Simulation summary

AlSiAs₃ [Pnma]
functional: r²SCAN
bulk modulus K: 74 GPa

Mg3BiN [Pm-3m]
functional: r²SCAN
bulk modulus K: 81 GPa

BaAg₂GeSe₄ [I222]
functional: r2SCAN+rVV10
bulk modulus K: 41 GPa

Sb₄Te₂S [R-3m]
functional: r2SCAN+rVV10
bulk modulus K: 31 GPa

triclinic potassium gadolinium molybdate
functional: r²SCAN
bulk modulus K: 52 GPa

Zr₆MnTe₂ [P-62m]
functional: r²SCAN
bulk modulus K: 109 GPa

La₃Mg₂Sn [Cmmm]
functional: r²SCAN
bulk modulus K: 40 GPa

BaMgP₂O₇ (barium magnesium pyrophosphate) [P2₁/c]
functional: r²SCAN
bulk modulus K: 64 GPa